Calculated properties

r2SCAN predicts that FrLiCdO2 [C2/m] has an average net Bader charge per Fr atom of 0.80 e, an average net Bader charge per Li atom of 0.89 e, an average net Bader charge per Cd atom of 1.07 e and an average net Bader charge per O atom of -1.38 e.

r2SCAN predicts that RaLi₃As₂ [C2/m, monoclinic] has an average net Bader charge per Li atom of 0.86 e, an average net Bader charge per Ra atom of 1.30 e and an average net Bader charge per As atom of -1.94 e.

r2SCAN gives Ti₃Bi₂Sm₂O₁₂ [I4/mmm, tetragonal] an average net Bader charge per Sm atom of 2.23 e, an average net Bader charge per Bi atom of 1.98 e, an average net Bader charge per Ti atom of 2.33 e and an average net Bader charge per O atom of -1.28 e.

r2SCAN predicts that BaSn(AsO4)2 [P-3] has an average net Bader charge per Ba atom of 1.70 e, an average net Bader charge per Sn atom of 2.69 e, an average net Bader charge per As atom of 2.84 e and an average net Bader charge per O atom of -1.26 e.

r2SCAN predicts that GaPt₉Y₃B₂ [P3̄m1, trigonal] has an average net Bader charge per Y atom of 1.88 e, an average net Bader charge per Pt atom of -0.77 e, an average net Bader charge per Ga atom of 0.66 e and an average net Bader charge per B atom of 0.29 e.

r2SCAN gives Pd₅GeAs [P4/mmm, tetragonal] an average net Bader charge per Pd atom of -0.12 e, an average net Bader charge per Ge atom of 0.43 e and an average net Bader charge per As atom of 0.16 e.

r2SCAN gives Pt₂RhNi [Cmmm, orthorhombic] an average net Bader charge per Ni atom of 0.50 e, an average net Bader charge per Rh atom of 0.13 e and an average net Bader charge per Pt atom of -0.31 e.

r2SCAN+rVV10 gives BeKRbBr₄ [P2₁/m, monoclinic] an average net Bader charge per Rb atom of 0.86 e, an average net Bader charge per K atom of 0.85 e, an average net Bader charge per Be atom of 1.69 e and an average net Bader charge per Br atom of -0.85 e.

r2SCAN gives Ca2Rh5ZnSi2 [P4/mbm] an average net Bader charge per Ca atom of 1.34 e, an average net Bader charge per Rh atom of -0.92 e, an average net Bader charge per Zn atom of 0.26 e and an average net Bader charge per Si atom of 0.82 e.

r2SCAN predicts that HfTiMoNi [F-43m] has an average net Bader charge per Hf atom of 1.19 e, an average net Bader charge per Ti atom of 1.25 e, an average net Bader charge per Mo atom of -1.23 e and an average net Bader charge per Ni atom of -1.20 e.

r2SCAN gives anti-CdI2-type silver subfluoride an average net Bader charge per Ag atom of 0.37 e and an average net Bader charge per F atom of -0.75 e.

r2SCAN+rVV10 predicts that PaPmSe₄ [C2/m, monoclinic] has an average net Bader charge per Pm atom of 1.87 e, an average net Bader charge per Pa atom of 2.17 e and an average net Bader charge per Se atom of -1.01 e.